## SiO$_{2}$(101) (α-cristobalite, 4.9 single silanols/nm²), band of the O-H stretch of OH bonded to Si (one mode per cell) at the reacting site after the step Zr-O-H* + HfCl4 → Zr-O-HfCl3* + HCl (earlier: ZrCl4 binds at O-H and loses Cl as HCl, then H2O replaces the grafted group's Cl with OH, releasing HCl (three times)), cell area 1.6 nm²
rev-vdW-DF2 results
remark: such values missed their lab check in r2SCAN+rVV10; the product may have lower forms
harmonic vibrational wavenumber ν̃: 3662 cm^-1

## amorphous HfO$_{2}$ at zero adsorbate coverage, ligand transfer O* + BF3 → O-BF2* + F*, which hands F to a top Hf atom (originally bonded to 5 O), 1.19 nm² surface cell
ωB97M-V//r2SCAN+rVV10 results
remark: not checked against measurements; one patch of a glass that a learned potential made
reaction energy with the separated reactants as the zero of energy: -2.78 eV
energy of reaction at the most stable site found, referenced to the separated reactants: -3.58 eV